ωB97M-V//r2SCAN+rVV10 predicts that CH₄ on Si(100)-(2×1) where every dimer carries one OH on one atom and one H on the other, the OH always on the same side of the row (non-dissociative adsorption, θ = 0.85 nm⁻²) (remark: not checked against measurements) has a ΔE_ads (negative means binding) of -0.15 eV.
optB88-vdW//rev-vdW-DF2 predicts that adsorbed AlF on Mo(110) (remark: the same calculation in rev-vdW-DF2 missed its lab check) has a binding energy to the surface (negative if bound) of -2.49 eV and a formation energy (reference species: Al(s), HF(g), H₂(g)) of -2.64 eV.
RPBE gives NH adsorbate on the clean (111) surface of iridium (non-dissociative adsorption, θ = 0.98 nm⁻²) (remark: the same calculation in r2SCAN+rVV10 missed its lab check) a ΔE_ads (negative means binding) of -4.05 eV.
HSE06-D3//r2SCAN+rVV10 gives atomic H adsorbed on amorphous Al2O3 with 7.2 F per nm² (surface coverage 0.90 /nm²) (remark: not checked against measurements; one small patch, and a learned potential made the glass; the surface is metastable, as it has a lower form) a ΔE_ads (negative means binding) of -0.88 eV and an energy of adsorption from half an isolated H₂ molecule of 1.39 eV.
ωB97M-V//r2SCAN+rVV10 gives Sn(OtBu)4 adsorbed on α-cristobalite SiO2(101) with 4.9 single silanols per nm² (non-dissociative adsorption, θ = 0.61 nm⁻²) (remark: the same calculation in r2SCAN+rVV10 missed its lab check) a ΔE_ads (negative means binding) of -1.27 eV.
vdW-DF2 gives WCl5 adsorbed on bare Rh(111) (coverage 1.01 per nm², intact) (remark: the same calculation in r2SCAN+rVV10 missed its lab check; the clean slab may have lower forms; at best metastable, as a reacted form is lower in r2SCAN+rVV10) a ΔE_ads (negative means binding) of -2.50 eV.
r2SCAN+rVV10 predicts that acetic acid adsorbed on β-Si3N4(0001) with 6.0 F and 6.0 NH per nm² (non-dissociative adsorption, θ = 0.67 nm⁻²) (remark: not checked against measurements) has a ΔE_ads (negative means binding) of -0.67 eV.
r2SCAN+rVV10//rev-vdW-DF2 predicts that CH₃CH(CH₃)CH₃ on Al-terminated Al₃Ti(110) (remark: the same calculation in rev-vdW-DF2 missed its lab check) has a binding energy to the surface (negative if bound) of -0.33 eV and a formation energy ΔEf with respect to gaseous CH₄ and H₂ of 1.82 eV.
RPBE-D3//r2SCAN+rVV10 gives BuPO3H2 adsorbed on hydroxylated anatase TiO2(001), with 4.7 terminal OH per nm² (non-dissociative adsorption, θ = 0.78 nm⁻²) (remark: not checked against measurements; the real surface's reconstruction is left out) a ΔE_ads (negative means binding) of -1.41 eV.
rev-vdW-DF2//r2SCAN+rVV10 gives acetylacetone (enol) adsorbed on fluorinated β-Ga2O3(010), with 2.9 terminal F and 8.7 bridging F per nm² (non-dissociative adsorption, θ = 0.73 nm⁻²) (remark: not checked against measurements; the surface is metastable, as it has a lower form) a ΔE_ads (negative means binding) of -1.70 eV.
r2SCAN+rVV10 predicts that Ti(OMe)4 adsorbed on bare NiAl(110) (non-dissociative adsorption, θ = 1.08 nm⁻²) (remark: this method missed its lab check; counts from the monomer, though the vapour can be largely dimers) has a ΔE_ads (negative means binding) of -2.57 eV.
rev-vdW-DF2//r2SCAN+rVV10 predicts that SiH(NMe2)3 adsorbed on bare monoclinic HfO2(-111) (non-dissociative adsorption, θ = 0.76 nm⁻²) (remark: not checked against measurements) has a ΔE_ads (negative means binding) of -1.56 eV.
RPBE//rev-vdW-DF2 predicts that Ru(tmm)(CO)3 adsorbed on Al-terminated RuAl(100) precovered with 14.9 Al per nm² (1.61 nm² cell, tmm: trimethylenemethane) (remark: the same calculation in rev-vdW-DF2 missed its lab check on clean surfaces; the surface itself rearranges; an adsorbed state may be short-lived; the layer is metastable) has a binding energy to the surface (negative if bound) of 1.02 eV.
RPBE-D3//r2SCAN+rVV10 gives ZnEt2 adsorbed on bare bixbyite In2O3(111) (non-dissociative adsorption, θ = 0.56 nm⁻²) (remark: not checked against measurements; at best metastable, as a reacted form is lower in r2SCAN+rVV10) a ΔE_ads (negative means binding) of -0.84 eV.
HSE06-D3//r2SCAN+rVV10 predicts that ZnMe2 adsorbed on Si0.5Ge0.5(100)-(2×1), with one H on each dimer atom (coverage 0.82 per nm², intact) (remark: not checked against measurements; one random arrangement of the alloy; at best metastable, as a reacted form is lower in r2SCAN+rVV10) has a ΔE_ads (negative means binding) of -0.51 eV.
vdW-DF2 gives EtNH2 adsorbed on bare TiN(100) (non-dissociative adsorption, θ = 0.86 nm⁻²) (remark: the same calculation in r2SCAN+rVV10 missed its lab check) a ΔE_ads (negative means binding) of -0.96 eV.